DFT results

- NbTi3Si2 [Fmm2]: DFT (LDA) (remark: doubtful: it includes the strain energy of another functional's geometry) energy of mixing from Ti2Si and Nb2Si in the I4/mcm structure -23.28 meV/atom